Calculated properties

Crystal	Symmetry	System	Functional	Remark	Result
freestanding 2H-WSe₂ (monolayer, 4% biaxial tensile strain) with one W interstitial inside the sheet	-	-	HSE06 hybrid DFT	not checked against measurements	binding energy of the free neutral atom to the sheet (positive if bound) 4.59 eV
ALD surface step TiCl* + H* → Ti* + HCl* on the N/Ti-terminated TiN(100) slab	-	-	harmonic transition-state theory on r²SCAN+rVV10//rev-vdW-DF2	the same calculation in rev-vdW-DF2 missed its lab check on barriers; the saddle is only one stage's, and another may be higher; freeing the products takes more than this barrier; DFT didn't follow the whole path; a reactant or product has no intact minimum	lg(k_f/s⁻¹) at 200 °C, site-normalised, unit coverages -10.1; lg(k_f/s⁻¹) at 300 °C, site-normalised, unit coverages -5.9; lg(k_f/s⁻¹) at 400 °C, site-normalised, unit coverages -2.9
Ga-substituted m-phase Hf₀.₅Zr₀.₅O₂ (P21/c) with a Ga cation fraction of 6.25% and a compensating O-vacancy fraction of 1.56%	-	clamped to the polar phase's (001) plane at +1% biaxial strain, in its own lowest orientation, one quasi-random Hf15Zr15Ga2O63 cell	DFT-LDA	not checked against measurements	min(a_pc, b_pc, c_pc) 5.035 Å; middle pseudocubic lattice parameter 5.118 Å; max(a_pc, b_pc, c_pc) 5.237 Å
a-Sc₈₀Al₂₀	-	melt-quenched, atoms at rest	r²SCAN + Kubo-Greenwood on PBEsol geometries	this method missed its lab check on glasses; a learned potential made the glass	resistivity at 0 K 233 μΩ-cm
single Cu adatom on the W(110) surface alloy with 25 at.% Mo in the outermost layer	-	-	DFT (PBEsol)	not checked against measurements; the added element's arrangement is assumed	minimum activation energy for surface diffusion by hopping 0.385 eV
ReO₂⁺ + O + 2e⁻ channel in electron ionization of gaseous ReO₃	-	-	ωB97M-V//ωB97X-D3(BJ)	not checked against measurements; a ground state's spin is unsure	thermodynamic threshold (T = 0 K) 15.71 eV
polar orthorhombic (Pca21) ZrO2 with Lu on 3.12% of the cation sites and Ta on 3.12% of the cation sites	-	stress-free, one quasi-random Zr30LuTaO64 cell	r2SCAN meta-GGA	not checked against measurements	lattice constant a 5.286 Å; b-axis length 5.072 Å; c-axis lattice constant 5.098 Å
bixbyite In2O3	Ia-3	S on O's site, net spin 1 μB at charge +1 and 0 μB at charge 0	HSE06 hybrid DFT	one charge is never the lowest (negative U)	offset ΔQ of the potential energy curve minima for charge states +1 and 0 3.39 amu^½ Å; maximum atomic displacement between charge states +1 and 0 0.33 Å
amorphous In-Ga oxide (In:Ga = 1:2)	-	O atom (bonded to 2 In and 1 Ga at 1.87 to 2.15 Å), defect-free, quenched sample 2	HSE06 on r²SCAN geometries	such values missed their lab check; a learned potential made the glass	¹⁷O quadrupole coupling constant (C_Q) 4.41 MHz
N–V pair (neutral atoms, isolated)	-	lowest electronic state found, relative to the separate atoms	scalar-relativistic PBE0	not checked against measurements	V(r = 0.35 Å) 980.9 eV; V(r = 0.4 Å) 709.5 eV; V(r = 0.45 Å) 524.1 eV; V(r = 0.5 Å) 386.5 eV; V(r = 0.6 Å) 207.5 eV; V(r = 0.7 Å) 110.0 eV
otherwise H-terminated Si(001)-(2×1)	-	reaction SiH3Cl(g) → SiH3* + Cl* (dissociative adsorption) at neighbouring atoms of two dimers in one row (bare Si and bare Si), 2.36 nm² cell	transition-state theory on HSE06-D3(BJ)//r²SCAN+rVV10	r2SCAN+rVV10 missed its lab check on barriers	log10[k(800 °C)/s⁻¹], starting from the adsorbed state 11.0; log10[k(1000 °C)/s⁻¹], starting from the adsorbed state 11.1
clean (110) facet of Mo	-	(dimethylamino)dimethyl(octyl)silane adsorbed, 1.54 nm² cell, gas at 10 Pa	transition-state theory on rev-vdW-DF2//r²SCAN+rVV10	this method missed its lab check on desorption; crowded by its periodic images	log10 θ_eq of the intact molecule at 250 °C, neglecting reactions 0.0
amorphous In-Zn oxide (In:Zn = 2:1)	-	Zn atom (neighbours O at 1.92, 1.97 and 2.07 Å; nearest metal Zn at 2.70 Å; 1.84 Å from the defect) at an O vacancy (charge +1; the missing O was bonded to 1 In and 2 Zn; nearest metals Zn at 1.8 Å, In at 2.1 Å, Zn at 2.5 Å, In at 3.5 Å and In at 3.5 Å)	r2SCAN meta-GGA	not checked against measurements; a learned potential made the glass; the isotropic part lacks core polarization; this form is never the stable one in HSE06	isotropic part of the ⁶⁷Zn hyperfine interaction 174 MHz; principal ⁶⁷Zn hyperfine coupling constant of smallest magnitude 162 MHz; ⁶⁷Zn hyperfine tensor eigenvalue of second-largest magnitude 167 MHz; principal value of A(⁶⁷Zn) with the largest magnitude 194 MHz
gallium nitride GaN	-	Ga monovacancy paired with a Mn substitutional on Ga, net spin 3 μB at charge -2 and 4 μB at charge -3	DD-r²SCAN	such values missed their lab check	photoluminescence linewidth at 0 K for recombination of a valence-band hole with the defect in charge state -3 0.38 eV
clean (111) facet of Cu	-	bis(ethylcyclopentadienyl)ruthenium adsorbed on a full inhibitor layer of 1-hexyne (bound by BuCCH → C6H9* + ½ H2; 6.1 per nm²), less one molecule per cell,, 1.48 nm² cell	r²SCAN+rVV10	not checked against measurements	molecular adsorption energy (negative if bound) -0.74 eV
ligand detachment step on Al₃Ti(110) with Al termination (Ti(CH₃CH(CH₂)CH₃)I3* → TiI₃* + CH₃CH(CH₂)CH₃*)	-	-	optB88-vdW//rev-vdW-DF2	the same calculation in rev-vdW-DF2 missed its lab check; the program warned about an electronic state	barrier height from the adsorbed reactant to the transition state 0.38 eV